First-principles data

AlB₅As₆ in Amm2, no. 38, at 0.5 GPa / PBE+D3(BJ) / average volume per atom 18.3 Å3/atom
Mn3Co3S8 in R-3m, +2.4% biaxial strain in the (0001) plane, other dimensions held / GGA-PBE / mean nearest-neighbour (NN) spacing 2.240 Å / shortest Mn–neighbor distance in the first coordination shell 2.381 Å / maximum first-shell Mn–neighbour separation r_max 2.388 Å
Sr2RuTaO6 in P4/mmm, +1.5% uniaxial strain along [110] / DFT-LDA / density of states within about 0.2 eV of the Fermi energy 0.358 states/eV per atom / degree of spin polarisation around EF -13.20 % / highest spin magnetic moment among all atomic sites 0.589 μ_B
CuSr₂TeO₆ in I4/m, no. 87, +2.4% biaxial strain in the (001) plane, other dimensions held / r2SCAN meta-GGA / net magnetization 0.10 μ_B/atom
Ti₂CoMgO₆ in R3, no. 146, +3.6% uniaxial strain along [1-100] / HSEsol / net magnetization 0.30 μ_B/atom
Sn₂Au₃Pd₃ in Pmm2, no. 25, -0.8% biaxial strain in the (001) plane / GGA-PBEsol / average volume per atom 17.0 Å3/atom
NbCuO₃ in R3c, no. 161 / PBE+D2 (remark: doubtful: it includes the strain energy of another functional's geometry) / formation energy -1.96 eV per atom
Sn₄Na₉ in Cmcm, no. 63, +3% shear strain between [010] and [001] / GGA-PBE / mean nearest-neighbour (NN) spacing 3.154 Å / shortest Sn–neighbor distance in the first coordination shell 2.847 Å / maximum first-shell Sn–neighbour separation r_max 3.409 Å
MoZrN₂ in R3̄m, no. 166, +3% uniaxial strain along [1-100] / DFT-LDA / density of states within about 0.2 eV of the Fermi energy 0.595 states/eV per atom / average Fermi velocity 4.095 10⁵ m/s
galena (PbS), +2.4% uniaxial strain along [111] / GGA-PBEsol / energy relative to the unstrained structure 2.378 meV per atom / stress along the uniaxial loading direction (positive for tension) 1.256 GPa
ZrAl₂PbO₆ in R32, no. 155 / GGA-PBE / average volume per atom 10.8 Å3/atom
ordered In₀.₇₅Ga₀.₂₅P₀.₅As₀.₅ in R3m, no. 160 / GGA-PBE / lattice parameter along the a axis 4.216 Å / cell parameter along the c axis 41.37 Å / mass per unit volume 4.896 g/cm^3 / mean nearest-neighbour (NN) spacing 2.534 Å
ordered Sn₀.₅Ge₀.₅Se₀.₅Te₀.₅ in P4mm, no. 99 / HSE06 hybrid DFT (remark: doubtful: the step to a band edge, which was taken from another method's bands, may not hold here) / calculated electronic band gap 0.28 eV
MoTaS₃Se in P3m1, no. 156, +1% biaxial strain in the (0001) plane, other dimensions held / DFT-LDA / density of states within about 0.2 eV of the Fermi energy 0.426 states/eV per atom
CaTiO2S in P3m1 / WC / calculated smallest valence-to-conduction band gap at the same k-point 1.903 eV
Sn₃MoS₈ in R3̄m, no. 166 / MACE-MPA-0 (machine-learned potential) / stiffness matrix element C44 17.24 GPa / ν_VRH 0.235 / vL (polycrystal) 3.875 km/s / polycrystalline transverse sound velocity 2.281 km/s / θD from elastic constants 263.5 K